Calculated properties

According to DFT-HSE06, a neutral vacant Ti site (Va_Ti) in Co4IrRu2Ti [C2/m, No. 12] (32-atom cell) has a N(E) within ~0.4 eV of EF of 0.415 states/eV per atom, a spin polarization near the Fermi level of 5.14 % and a largest local spin magnetic moment μ_spin of 2.031 μB.